{"formula": "Fe13Zn3", "sg": "Pm-3m", "xc": "r2SCAN, with independent particles", "Im(ñ) of the film at 365 nm": 3.09, "film refractive index at 365 nm": 2.27}
{"formula": "cubic yttrium platinum bismuth", "sg": "#216", "xc": "r2SCAN, with independent particles", "Im(ñ) of the film at 365 nm": 1.76, "film refractive index at 365 nm": 2.49}
{"formula": "rhombohedral HfThN2", "sg": "#166", "xc": "r2SCAN, with independent particles", "Im(ñ) of the film at 365 nm": 0.69, "film refractive index at 365 nm": 2.05}
{"formula": "KBa2Nb3O9", "sg": "P-3m1", "xc": "r2SCAN, with independent particles", "Im(ñ) of the film at 365 nm": 0.04, "film refractive index at 365 nm": 2.08}
{"formula": "tetragonal Mn2BiSrO6", "sg": "#107", "xc": "r2SCAN, with independent particles", "Im(ñ) of the film at 365 nm": 0.32, "film refractive index at 365 nm": 2.81}
{"formula": "Mn2TiS4", "sg": "Cm", "xc": "r2SCAN, with independent particles", "Im(ñ) of the film at 365 nm": 1.42, "film refractive index at 365 nm": 2.82}
{"formula": "B20 rhenium monosilicide", "xc": "r2SCAN, with independent particles", "Im(ñ) of the film at 365 nm": 1.89, "film refractive index at 365 nm": 3.46}
{"formula": "ZrSi2-type hafnium digermanide", "xc": "r2SCAN, with independent particles", "Im(ñ) of the film at 365 nm": 3.05, "film refractive index at 365 nm": 3.12}
{"formula": "AlB2-type yttrium diboride", "xc": "r2SCAN, with independent particles", "Im(ñ) of the film at 365 nm": 1.65, "film refractive index at 365 nm": 2.87}
{"formula": "Sc4SbTe3", "sg": "I4/mmm", "xc": "r2SCAN+rVV10, with independent particles", "Im(ñ) of the film at 365 nm": 1.46, "film refractive index at 365 nm": 2.73}
{"formula": "Ti3ZnO", "sg": "Cmcm", "xc": "r2SCAN, with independent particles", "Im(ñ) of the film at 365 nm": 2.59, "film refractive index at 365 nm": 2.16}
{"formula": "hexagonal In3Rh2Ti3", "sg": "#189", "xc": "r2SCAN, with independent particles", "Im(ñ) of the film at 365 nm": 2.80, "film refractive index at 365 nm": 3.11}
{"formula": "trigonal Ga3Fe2", "sg": "#164", "xc": "r2SCAN, with independent particles", "Im(ñ) of the film at 365 nm": 2.61, "film refractive index at 365 nm": 2.60}
{"formula": "hexagonal Zn6La2Ge3", "sg": "#189", "xc": "r2SCAN, with independent particles", "Im(ñ) of the film at 365 nm": 3.43, "film refractive index at 365 nm": 2.60}
{"formula": "monoclinic V4Ni2O9", "sg": "#9", "xc": "r2SCAN+U with the gap of HSE06, with independent particles", "Im(ñ) of the film at 365 nm": 0.17, "film refractive index at 365 nm": 2.18}
{"formula": "rhombohedral NiBa3O4", "sg": "#167", "xc": "r2SCAN with the gap of HSE06, with independent particles", "Im(ñ) of the film at 365 nm": 0.00, "film refractive index at 365 nm": 2.08}
{"formula": "HT-clinoenstatite magnesium metasilicate", "xc": "r2SCAN with the gap of HSE06, with independent particles", "Im(ñ) of the film at 365 nm": 0.00, "film refractive index at 365 nm": 1.64}
{"formula": "orthorhombic ZnPt2Ca2", "sg": "#71", "xc": "r2SCAN+rVV10, with independent particles", "Im(ñ) of the film at 365 nm": 2.03, "film refractive index at 365 nm": 2.10}
{"formula": "B20 AlPt", "sg": "#198", "xc": "r2SCAN, with independent particles", "Im(ñ) of the film at 365 nm": 2.54, "film refractive index at 365 nm": 2.80}
{"formula": "monoclinic V3ScO9", "sg": "#15", "xc": "r2SCAN+U with the gap of HSE06, with independent particles", "Im(ñ) of the film at 365 nm": 0.00, "film refractive index at 365 nm": 2.22}
{"formula": "cubic Sn4Ni3U3", "sg": "#220", "xc": "r2SCAN, with independent particles", "Im(ñ) of the film at 365 nm": 2.38, "film refractive index at 365 nm": 3.00}
{"formula": "orthorhombic NbZrSb", "sg": "#62", "xc": "r2SCAN, with independent particles", "Im(ñ) of the film at 365 nm": 2.60, "film refractive index at 365 nm": 2.70}
{"formula": "cubic Pb3Pa", "sg": "#221", "xc": "r2SCAN, with independent particles", "Im(ñ) of the film at 365 nm": 3.40, "film refractive index at 365 nm": 2.00}
{"formula": "trigonal Ba3Si6O9N4", "sg": "#143", "xc": "r2SCAN with the gap of HSE06, with independent particles", "Im(ñ) of the film at 365 nm": 0.00, "film refractive index at 365 nm": 1.80}
{"formula": "trigonal titanium disulphide", "sg": "#164", "xc": "r2SCAN with the gap of HSE06, with independent particles", "Im(ñ) of the film at 365 nm": 0.96, "film refractive index at 365 nm": 2.13}
{"formula": "orthorhombic Hf5C4N", "sg": "#71", "xc": "r2SCAN, with independent particles", "Im(ñ) of the film at 365 nm": 1.62, "film refractive index at 365 nm": 2.78}
{"formula": "Hf3Sn", "sg": "I4/mmm", "xc": "r2SCAN, with independent particles", "Im(ñ) of the film at 365 nm": 2.63, "film refractive index at 365 nm": 2.45}
{"formula": "orthorhombic IrFeZr", "sg": "#74", "xc": "r2SCAN, with independent particles", "Im(ñ) of the film at 365 nm": 2.91, "film refractive index at 365 nm": 2.65}
{"formula": "Mg2Sn2AsP3", "sg": "C2", "xc": "r2SCAN with the gap of HSE06, with independent particles", "Im(ñ) of the film at 365 nm": 0.93, "film refractive index at 365 nm": 3.36}
{"formula": "tetragonal Rh2Mg4La", "sg": "#136", "xc": "r2SCAN, with independent particles", "Im(ñ) of the film at 365 nm": 2.83, "film refractive index at 365 nm": 1.53}
{"formula": "orthorhombic Sc4SbS2", "sg": "#63", "xc": "r2SCAN, with independent particles", "Im(ñ) of the film at 365 nm": 1.71, "film refractive index at 365 nm": 2.40}
{"formula": "orthorhombic SnCu2Te2Se", "sg": "#44", "xc": "r2SCAN+rVV10, with independent particles", "Im(ñ) of the film at 365 nm": 1.58, "film refractive index at 365 nm": 2.83}